Simulation summary

the oxidative addition Rh(acac)(cod)(g) + SiH$_{4}$(g) → RhH(SiH$_{3}$)(acac)(cod)(g) (acac: acetylacetonate, cod: 1,5-cyclooctadiene) was studied in PW6B95-D3(BJ)//ωB97X-D3(BJ) (remark: the same calculation in ωB97M-V missed its lab check on transition metals' reaction enthalpies; a species has a lower, rearranged form), where its ΔH$_{r}$(T = 298 K) equals 18.5 kJ/mol.

Within rev-vdW-DF2, the ligand-elimination step CoCl* + H* → Co* + HCl* on Co(0001) (remark: this method missed its lab check; probably too high; no saddle, and the path may rise further) is found to have a forward barrier on the proposed reaction coordinate, measured from the reactants adsorbed apart from each other of 1.92 eV.